orthorhombic TiMn₂Pt₄Ga (Cmmm) / GGA-PBE / V/N 14.9 Å^3/atom
VOF (P21/c) / r2SCAN meta-GGA (remark: the magnetic order is undecided) / net magnetic moment μ 0.67 μB per atom